Simulation summary

Formula	Symmetry	System	Theory	Remark	Result
Al3Cu2	P-3m1, no. 164	freestanding 1-nm-thick (0001)-oriented thin film, 10-atomic-layer slab, both surfaces Al-terminated, unrelaxed spacing of 0.95 Å to the subsurface Cu layer, T = 300 K, transport along [1-100]	r2SCAN	not checked against measurements	ballistic electrical conductance per unit width with a rigid -0.2 eV shift of the Fermi level 8.79 G₀/nm; ballistic electrical conductance per unit width with a rigid -0.1 eV shift of the Fermi level 9.27 G₀/nm; ballistic electrical conductance per unit width with a rigid +0.1 eV shift of the Fermi level 9.27 G₀/nm; ballistic electrical conductance per unit width with a rigid +0.2 eV shift of the Fermi level 8.24 G₀/nm
MoP	P-6m2	free-standing 1.13 nm thick (11-20) film, 7 atomic layers, with 5.6 N atoms/nm² adsorbed in an ordered layer on the top face, 300 K, current along [1-100]	RPBE on rescaled r2SCAN geometries	not checked against measurements; functionals differ widely on its moments	ballistic electrical conductance per unit width with a rigid -0.2 eV shift of the Fermi level 4.01 G₀/nm; ballistic electrical conductance per unit width with a rigid -0.1 eV shift of the Fermi level 4.19 G₀/nm; ballistic electrical conductance per unit width with a rigid +0.1 eV shift of the Fermi level 4.52 G₀/nm; ballistic electrical conductance per unit width with a rigid +0.2 eV shift of the Fermi level 3.82 G₀/nm
Al3Zr	I4/mmm	free-standing 2 nm thick (101) film, D023 structure, 41 atomic layers, both faces Al-terminated and cut 0.49 Å above the next Al layer, 300 K, current along [010]	RPBE on rescaled r2SCAN geometries	not checked against measurements	conductance per unit width in the ballistic limit 9.26 G₀/nm; ballistic conductance normalised to cross-sectional area 0.356 ×10¹⁵ S/m²; Sharvin conductance per unit area relative to the bulk value 0.832; fraction of bulk conductivity at the same constant scattering time 0.452
TaSi2 (tantalum disilicide)	P6222, no. 180	freestanding 2.4-nm-thick (0001)-oriented thin film, number of atomic layers: 11, T: 300 K, transport axis: [10-10]	PBEsol on rescaled r2SCAN geometries	not checked against measurements	conductance per unit width in the ballistic limit 12.3 G₀/nm; ballistic conductance normalised to cross-sectional area 0.397 ×10¹⁵ S/m²; Sharvin conductance per unit area relative to the bulk value 1.10; fraction of bulk conductivity at the same constant scattering time 0.770
Nb3Al (triniobium aluminide)	Pm-3n, no. 223	freestanding 1.76-nm-thick (100)-oriented thin film, 13 atomic layers thick, Al/Nb-terminated on both sides, at 300 K, current parallel to the better-conducting in-plane <100> axis	PBEsol on rescaled r2SCAN geometries	not checked against measurements; functionals differ widely on its moments	ballistic electrical conductance per unit width with a rigid -0.2 eV shift of the Fermi level 10.4 G₀/nm; ballistic electrical conductance per unit width with a rigid -0.1 eV shift of the Fermi level 9.77 G₀/nm; ballistic electrical conductance per unit width with a rigid +0.1 eV shift of the Fermi level 10.7 G₀/nm; ballistic electrical conductance per unit width with a rigid +0.2 eV shift of the Fermi level 10.8 G₀/nm
PdSi (palladium monosilicide)	Pnma, no. 62	freestanding 0.17-nm-thick (010)-oriented thin film, 1 atom thick, at 300 K, current in the [001] direction	PBEsol + non-self-consistent spin-orbit coupling on rescaled r2SCAN geometries	not checked against measurements; as cut, the layer is separate chains rather than a bonded sheet; partly reconstructed from the ideal cut	conductance per unit width in the ballistic limit 2.21 G₀/nm; ballistic conductance normalised to cross-sectional area 0.999 ×10¹⁵ S/m²; Sharvin conductance per unit area relative to the bulk value 2.16; fraction of bulk conductivity at the same constant scattering time 1.13
Pd2Al3	P-3m1	free-standing 0.21 nm thick (11-20) film, 1 atomic layer, 300 K, current along [1-100]	PBEsol + non-self-consistent spin-orbit coupling on rescaled r2SCAN geometries	not checked against measurements	ballistic electrical conductance per unit width with a rigid -0.2 eV shift of the Fermi level 2.49 G₀/nm; ballistic electrical conductance per unit width with a rigid -0.1 eV shift of the Fermi level 2.60 G₀/nm; ballistic electrical conductance per unit width with a rigid +0.1 eV shift of the Fermi level 2.88 G₀/nm; ballistic electrical conductance per unit width with a rigid +0.2 eV shift of the Fermi level 2.87 G₀/nm
Ta2N (ditantalum nitride)	P-3m1, no. 164	freestanding 3.92-nm-thick (0001)-oriented thin film, 24-atomic-layer slab, both surfaces Ta-terminated, unrelaxed spacing of 1.26 Å to the subsurface N layer, T = 300 K, transport along [11-20]	r2SCAN	not checked against measurements	ballistic electrical conductance per unit width with a rigid -0.2 eV shift of the Fermi level 26.4 G₀/nm; ballistic electrical conductance per unit width with a rigid -0.1 eV shift of the Fermi level 25.3 G₀/nm; ballistic electrical conductance per unit width with a rigid +0.1 eV shift of the Fermi level 29.2 G₀/nm; ballistic electrical conductance per unit width with a rigid +0.2 eV shift of the Fermi level 29.9 G₀/nm